amorphous InGaZnO4 quenched at 3 K/ps, O atom (neighbours Ga at 1.85 Å (which has 4 O), Ga at 1.88 Å (4 O), Ga at 1.89 Å (4 O)), defect-free, melt-quenched sample 5, broadened by 1 eV, energy scale aligned to the experimental peak of ZnO; r²SCAN with a full core hole (remark: such values missed their lab check; a learned potential made the glass); O K-edge absorption threshold (taken at a cross-section of 0.25 Mb): 533.15 eV; absorption-weighted mean photon energy ⟨E⟩ at the O K edge from 528 to 548 eV: 538.85 eV; 1st peak energy in O K-XANES (of 2 peaks): 534.8 eV; absorption peak position E_peak at the O K edge (peak 2 of 2): 538.1 eV
SiHF on Pt(111); r²SCAN+rVV10//rev-vdW-DF2 (remark: the same calculation in rev-vdW-DF2 missed its lab check); formation energy relative to HF(g), SiH4(g) and H2(g): -3.41 eV
the reaction Ru(hfac)2(CO)2* → Ru(hfac)(CO)2* + hfac* on Ru(0001) precovered with 5.0 O per nm², 1.59 nm² cell, hfac: hexafluoroacetylacetonate; RPBE//rev-vdW-DF2 (remark: the barrier may be too high, as the path starts above the reactants' lowest state; DFT didn't follow the whole path; the reactant is unbound in this method, so this means little); activation energy from the adsorbed reactant: 1.02 eV
γ-InSe:P (R3m) with 2% of Se replaced by P (3.4 × 10^20 cm^-3), bulk layered crystal, periodic neutral dopants, site beside 3 In (lower half of its layer, along z), undoped r2SCAN+rVV10 lattice, site symmetry 3m, no SOC; r²SCAN on r²SCAN+rVV10 geometries (remark: not checked against measurements; another form is close in energy, and other methods may prefer it); EV − EF (undoped host with the same number of holes in jellium): 0.239 eV
amorphous ternary oxide containing gallium and zinc in a mole ratio of 2 to 1, O atom (bonded to 2 Ga and 1 Zn; to 2 Ga and 2 Zn without the defect; 3.05 Å from the defect) at an O vacancy (charge 0; the missing O was bonded to 2 Ga and 2 Zn; nearest metals Ga at 1.6 Å, Ga at 1.8 Å, Zn at 2.5 Å, Zn at 2.6 Å and Zn at 2.8 Å); HSE06 on r²SCAN geometries (remark: such values missed their lab check; a learned potential made the glass); ¹⁷O QCC (C_Q): 2.68 MHz
gas-phase protolysis Ir(MeCp)(cod) + N2H4 → Ir(NH2NH)(cod) + MeCpH, MeCpH: 1-methylcyclopentadiene, cod: 1,5-cyclooctadiene; ωB97M-V//ωB97X-D3(BJ); Eckart tunneling coefficient of the highest-lying transition state at 100 °C: 1; Eckart tunneling coefficient of the highest-lying transition state at 200 °C: 1; Eckart tunneling coefficient of the highest-lying transition state at 300 °C: 1; Eckart tunneling coefficient of the highest-lying transition state at 400 °C: 1
clean Si(100)-p(2×2) with buckled dimers, N atom (bonded to 2 C and Si, and to Si of the surface; one of 2 alike) of intact adsorbed SiH2(NEt2)2, adsorption density 0.42 nm⁻²; PBEsol ΔSCF on r²SCAN+rVV10 geometries (remark: its lab check passed, but had no case like this; partly dissociated, with a bond stretched by over 18%; at best metastable, as a reacted form is lower); N 1s binding energy (referenced to the vacuum level of the adsorbate-free surface, calibrated to one measured line): 404.06 eV
amorphous Sc2O3, one Ne atom; transition-state theory on PBE0-D3(BJ) on r²SCAN+rVV10 geometries (remark: not checked against measurements; a learned potential made the glass; uncertain by an order of magnitude or more; a real film may be far more permeable; in some cells one of the path's saddles is unconfirmed, so the barrier may be too low, or a lower path may be missing, or the gas only turns or shifts at the saddle); 5-cell median of log₁₀ permeability at 25 °C in the dilute limit, with permeability in mol·m/(m²·s·Pa): -60.0; 5-cell median of log₁₀ permeability at 200 °C in the dilute limit, with permeability in mol·m/(m²·s·Pa): -43.0; 5-cell median of log₁₀ permeability at 400 °C in the dilute limit, with permeability in mol·m/(m²·s·Pa): -34.3